ordered AgGaSe$_{0.5}$S$_{0.5}$Te (space group C2) by MACE-MPA-0 (machine-learned potential) (remark: without LO-TO splitting) => ω$_{max}$(Γ) 280 cm-1